Simulation summary

PBEsol on HSE06 geometries run on hexagonal La2O3 [P-3m1], O–O defect pair (O_i–O_i), charge -1, spin 1/2, about C1 symmetry, nucleus: La with 7 O at 2.32 to 2.78 Å, 4.81 Å from the atom with the most spin (remark: this charge is never the stable one; the isotropic part lacks core polarization) finished: isotropic ¹³⁹La hyperfine coupling a = 51.6 MHz, axial ¹³⁹La hyperfine coupling b (A∥ = a + 2b) = 11.9 MHz